DFT results

r2SCAN+rVV10 gives wurtzite-type ZnO with cadmium substituted on 8.33% of the cation sites ((0001) film, -3% epitaxial strain, one Zn44Cd4O48 SQS supercell) a mean q_B(Zn) of 1.29 e, a mean q_B(Cd) of 1.21 e and a mean q_B(O) of -1.28 e.